{"formula": "Pca2₁ Hf0.5Zr0.5O2 with 6.25% Ce on the cation sites", "case": "(111)-oriented film at +3% epitaxial strain, biaxial, one Hf15Zr15Ce2O64 special quasirandom structure, uniform switching through the Pbcm phase, oxygen ions passing through the cation planes", "xc": "HSE06 on r2SCAN+rVV10 geometries", "calculated band gap (at the transition state) [eV]": 3.7}
{"formula": "the 180° domain wall on (010) in polar orthorhombic (Pca21) Hf0.75Zr0.25O2", "case": "with the tetragonal pattern kept and the polar layers in register, cations ordered with one Zr in each 12-atom cell", "xc": "HSE06 on r2SCAN+rVV10 geometries", "remark": "not checked against measurements", "calculated band gap (of a single domain, on the supercell's k-mesh) [eV]": 5.8, "calculated band gap (with the walls, on the supercell's k-mesh) [eV]": 5.7, "valence band edge relative to a single domain's [eV]": 0.12, "conduction band edge relative to a single domain's [eV]": 0.03}
{"formula": "wurtzite AlN with Zn on 16.7% of the cation sites and Zr on 16.7% of the cation sites", "case": "(0001) film at -3% biaxial strain, one quasi-random Al32Zn8Zr8N48 cell", "xc": "HSE06 on r2SCAN+rVV10 geometries", "remark": "this method missed its lab check", "calculated band gap (counting any defect levels) [eV]": 2.8}
{"formula": "orthorhombic perovskite strontium stannate", "sg": "Pnma, no. 62", "xc": "HSE06 on r2SCAN+rVV10 geometries", "calculated band gap [eV]": 3.6, "lab value": "band gap = 4.27 eV (orthorhombic perovskite, indirect)"}
{"formula": "polar orthorhombic Hf0.5Zr0.5O2 (space group Pca2₁)", "case": "ε = +1% (biaxial), (111) film, Hf16Zr16O64 SQS supercell, uniform P reversal along the tetragonal-mediated path", "xc": "HSE06 on r2SCAN+rVV10 geometries", "calculated band gap (at the transition state) [eV]": 6.0}
{"formula": "wurtzite AlN with Zn on 6.25% of the cation sites and W on 2.08% of the cation sites", "case": "stress-free, one quasi-random Al44Zn3WN48 cell", "xc": "HSE", "remark": "this method missed its lab check", "calculated band gap (counting any defect levels) [eV]": 2.9}
{"formula": "tetragonal (P42/nmc) Hf0.5Zr0.5O2 with Lu on 3.12% of the cation sites and Ta on 3.12% of the cation sites", "case": "stress-free, one quasi-random Hf15Zr15LuTaO64 cell", "xc": "HSE06 on r2SCAN+rVV10 geometries", "remark": "not checked against measurements", "calculated band gap (counting any defect levels) [eV]": 5.6}
{"formula": "rock salt-type AlN:Sc (29.2% of cations)", "case": "fully relaxed Al34Sc14N48 supercell, one special quasi-random structure", "xc": "LDA", "remark": "the same calculation in HSE06 missed its lab check", "calculated band gap (counting any defect levels) [eV]": 1.3}
{"formula": "antipolar orthorhombic (Pbca) HfO2 with Sr on 3.12% of the cation sites and compensating vacancies on 1.56% of the O sites", "case": "clamped to the polar phase's (001) plane at 0% biaxial strain, in its own lowest orientation, one quasi-random Hf31SrO63 cell", "xc": "LDA", "remark": "not checked against measurements", "calculated band gap (counting any defect levels) [eV]": 3.9}
{"formula": "Pca2₁ HfO2 with 37.5% Ce on the cation sites", "case": "zero stress, single Hf20Ce12O64 SQS, homogeneous polarization switching via Pbcm, O ions crossing the cation planes", "xc": "HSE06 on r2SCAN+rVV10 geometries", "remark": "the polar phase is strongly distorted", "calculated band gap (at the transition state) [eV]": 3.4}
{"formula": "antipolar o-ZrO2 (Pbca) containing 12.5% La and 6.25% Si on a cation basis plus compensating V_O on 3.12% of the O sublattice", "case": "fully relaxed Zr26La4Si2O62 supercell, one special quasi-random structure", "xc": "GGA-PBEsol", "remark": "not checked against measurements", "calculated band gap (counting any defect levels) [eV]": 3.6}
{"formula": "layered hexagonal (held flat) GaN with Y on 8.33% of the cation sites", "case": "stress-free, one quasi-random Ga44Y4N48 cell", "xc": "GGA-PBEsol", "remark": "the same calculation in HSE06 missed its lab check", "calculated band gap (counting any defect levels) [eV]": 1.3}
{"formula": "tetragonal (P42/nmc) Hf0.5Zr0.5O2 with Al on 6.25% of the cation sites and Ta on 6.25% of the cation sites", "case": "stress-free, one quasi-random Hf14Zr14Al2Ta2O64 cell", "xc": "LDA", "remark": "not checked against measurements; the tetragonal cell is distorted, and is tetragonal only on average", "calculated band gap (counting any defect levels) [eV]": 3.6}
{"formula": "zinc blende ZnO with uncompensated vacancies on 6.25% of the O sites", "case": "stress-free, Zn48O45 cell", "xc": "r²SCAN", "remark": "the same calculation in HSE06 missed its lab check", "calculated band gap (counting any defect levels) [eV]": 1.8}
{"formula": "a (110) superlattice of perovskite SrTiO3 and CaZrO3", "case": "1 and 1 cation planes in turn, stress-free, space group Ccc2", "xc": "HSE06 on r2SCAN+rVV10 geometries", "remark": "not checked against measurements", "calculated band gap [eV]": 4.6}
{"formula": "anatase modification of TiO2", "case": "C2/c phase, (112) film, biaxial strain of -0.5%", "xc": "DD-PBE0 on r2SCAN+rVV10 geometries", "remark": "not checked against measurements", "calculated band gap [eV]": 3.5}
{"formula": "polar orthorhombic (Pca21) ZrO2 with uncompensated vacancies on 3.12% of the O sites", "case": "(001) film at 0% biaxial strain, Zr32O62 cell", "xc": "HSE06 on r2SCAN+rVV10 geometries", "remark": "not checked against measurements", "calculated band gap (counting any defect levels) [eV]": 2.2}
{"formula": "an NbOI2-type monolayer of NbOBr2", "case": "at -2% strain along the halogen-bridged axis with the other axis held, relaxed from a polar start", "xc": "HSE06 on r2SCAN+rVV10 geometries", "remark": "not checked against measurements", "calculated band gap [eV]": 1.9}
{"formula": "wurtzite ZnO with Li on 8.33% of the cation sites and Al on 8.33% of the cation sites", "case": "stress-free, one quasi-random Zn40Li4Al4O48 cell", "xc": "HSE", "remark": "this method missed its lab check", "calculated band gap (counting any defect levels) [eV]": 2.6}
{"formula": "rock salt ZnO with In on 4.17% of the cation sites and compensating vacancies on 2.08% of the cation sites", "case": "stress-free, one quasi-random Zn45In2O48 cell", "xc": "GGA-PBEsol", "remark": "the same calculation in HSE06 missed its lab check", "calculated band gap (counting any defect levels) [eV]": 0.7}
{"formula": "Pca2₁ ZrO2 with 6.25% Si on the cation sites", "case": "(111) film, +1% biaxial strain, Zr30Si2O64 SQS cell, homogeneous polarization switching with polar and spacer layers interchanged", "xc": "HSE06 on r2SCAN+rVV10 geometries", "remark": "the polar phase is strongly distorted", "calculated band gap (at the transition state) [eV]": 5.5}
{"formula": "perovskite SrTiO3 with 1 Sr replaced by La and 1 Ti by Sc in a supercell of 8 formula units", "case": "one quasi-random cell, stress-free, space group R3", "xc": "DD-PBE0 on r2SCAN+rVV10 geometries", "remark": "not checked against measurements", "calculated band gap [eV]": 3.7}
{"formula": "antipolar o-ZrO2 (Pbca) containing 12.5% Y and 6.25% Ti on a cation basis plus compensating V_O on 3.12% of the O sublattice", "case": "fully relaxed Zr26Y4Ti2O62 supercell, one special quasi-random structure", "xc": "HSE06 on r2SCAN+rVV10 geometries", "remark": "not checked against measurements", "calculated band gap (counting any defect levels) [eV]": 4.5}
{"formula": "(Al, Ta) co-doped rutile TiO2 with 1 Al and 1 Ta on Ti sites in 8 formula units", "case": "lowest-energy arrangement considered, 0% biaxial epitaxial strain, (001) film, space group Cm, No. 8", "xc": "r2SCAN+rVV10", "remark": "not checked against measurements", "calculated band gap [eV]": 2.4}
{"formula": "polar orthorhombic (Pca21) ZrO2 with Sr on 3.12% of the cation sites and W on 3.12% of the cation sites", "case": "stress-free, one quasi-random Zr30SrWO64 cell", "xc": "GGA-PBEsol", "remark": "not checked against measurements", "calculated band gap (counting any defect levels) [eV]": 2.5}
{"formula": "perovskite SrTiO3 with 1 Zn for Ti and 2 Ta for Ti in 8 formula units", "case": "lowest arrangement found, stress-free, space group P1", "xc": "DD-PBE0 on r2SCAN+rVV10 geometries", "remark": "not checked against measurements; its symmetry isn't settled", "calculated band gap [eV]": 3.1}
{"formula": "wurtzite-type ZnO containing Sc at 4.17% of cation sites and charge-balancing cation vacancies at 2.08% of cation sites", "case": "fully relaxed, one Zn45Sc2O48 SQS, uniform switching through the layered hexagonal (P6_3/mmc) structure", "xc": "HSE06 on r2SCAN+rVV10 geometries", "calculated band gap (at the transition state) [eV]": 2.8}
{"formula": "(111)-stacked superlattice of perovskite-structured SrTiO3 and LaScO3", "case": "alternating 3 and 1 cation planes, zero stress, space group P1", "xc": "DD-PBE0 on r2SCAN+rVV10 geometries", "remark": "not checked against measurements; its symmetry isn't settled", "calculated band gap [eV]": 4.2}
{"formula": "NaCl-type AlN with 4.17% Sr and 4.17% Sn substitution on the cation sublattice", "case": "fully relaxed Al44Sr2Sn2N48 supercell, one special quasi-random structure", "xc": "GGA-PBEsol", "remark": "the same calculation in HSE06 missed its lab check", "calculated band gap (counting any defect levels) [eV]": 3.0}
{"formula": "wurtzite GaN with 8.33% Lu on the cation sublattice", "case": "(0001) layer biaxially strained by +2%, one Ga44Lu4N48 quasirandom cell, no configurational averaging", "xc": "r²SCAN", "remark": "the same calculation in HSE06 missed its lab check", "calculated band gap (counting any defect levels) [eV]": 2.1}
{"formula": "anatase-type TiO2 containing 1 oxygen vacancy and 1 Ti-site Sr for every 8 formula units", "case": "space group P1, fully optimized lattice, most stable atomic arrangement found", "xc": "DD-PBE0 on r2SCAN+rVV10 geometries", "remark": "not checked against measurements; the anatase cell is probably only metastable; the anatase cell is partly reconstructed", "calculated band gap [eV]": 4.2}
{"formula": "a (111) superlattice of perovskite SrTiO3 and CaHfO3", "case": "1 and 1 cation planes in turn, stress-free, space group Pc", "xc": "HSE06 on r2SCAN+rVV10 geometries", "remark": "not checked against measurements", "calculated band gap [eV]": 4.6}